First-principles data

## WSe₂ (2H, freestanding monolayer, 2% biaxial compression) with Cl in place of one Se atom
rev-vdW-DF2 results
remark: a lower bound, as the guest's own compounds aren't counted; not checked against measurements
formation energy at q = 0 under tungsten-rich conditions with Cl₂ gas as the chlorine source: 0.25 eV
formation energy at q = 0 under selenium-rich conditions with Cl₂ gas as the chlorine source: 0.97 eV